Computed values

Task: estimate the r2SCAN+rVV10 result for the band of the O-H stretch of hydrogen-bonded OH bonded to Si (one mode per cell) at the reacting site before the step O-MoCl4* + BEt3 → O-MoEtCl3* + BEt2Cl (earlier: MoCl5 binds at O-H and loses Cl as HCl) on hydroxylated (101) face of α-cristobalite SiO₂ with 4.9 OH nm⁻² present as single silanols (1.6 nm² supercell) (remark: such values missed their lab check in r2SCAN+rVV10).
Answer: harmonic wavenumber 3634 cm-1 and harmonic wavenumber with D in place of H 2649 cm-1

Q: What does r2SCAN+rVV10 give for the band of the antisymmetric Si-C stretch of CH3 bonded to Si (mixed with the rock of CH3 bonded to Si; 2 modes per cell) at the reacting site after the step Si-H* + SiMe3(NMe2) → Si-SiMe3* + HNMe2 on H–Si(111) (one Si–H bond per surface Si) (1.2 nm² supercell) (remark: the product may have lower forms)?
A: The harmonic wavenumber (intensity-weighted mean) is 689 cm-1 and the harmonic wavenumber with D in place of H is 542 cm-1.

Task: estimate the PBEsol at r2SCAN's lattice result for the complex formed by a Ti-on-Hf substitution and the O self-interstitial in monoclinic hafnia (charge +1, C1 symmetry, local vibrational mode: the only one, mainly a stretch of O-O) (remark: its lab check passed, but had no case like this).
Answer: harmonic wavenumber 952 cm-1

Task: estimate the r2SCAN+rVV10 result for a gain peak (mostly the O-H stretch of hydrogen-bonded OH bonded to Ga and In; the higher in wavenumber of 2 such) in the infrared difference spectrum (after less before, reacting groups only, field normal to the surface, 20 cm-1 line width) of the step O-H* + MoO2Cl2 → O-MoO2Cl* + HCl on a-InGaZnO₄ surface at a coverage of 6.9 OH/nm² (1.2 nm² supercell) (remark: such values missed their lab check in r2SCAN+rVV10; one small patch, and a learned potential made the glass; the product may have lower forms).
Answer: harmonic wavenumber 3409 cm-1